First-principles data

SiH₂I₂* on Co/Si-terminated CoSi(100) with 1.9 EtCp/nm², slab cell with a surface area of 1.56 nm²
functional: rev-vdW-DF2
remark: it may split as it lands
closest I(ads)–Co(surf) contact: 2.58 Å
closest Si(ads)–Co(surf) contact: 2.18 Å
closest H(ads)–Co(surf) contact: 1.54 Å
max. I-Si bond length (adsorbate): 2.72 Å
max. Si-H bond length (adsorbate): 1.82 Å